C at the Σ17 (530)[001] symmetric tilt grain boundary in bcc W, interstitial, 1.14 solute atoms per nm²; r²SCAN + Landauer transport (remark: this method missed its lab check on pure metals' clean boundaries; may not be converged); additional specific resistance due to the solute -0.21 fΩ m²; Sharvin-corrected specific resistance 1.33 fΩ m²; electron reflection coefficient R (mean) 52.8 %; Landauer conductance per unit area 0.3958 ×10¹⁵ S/m²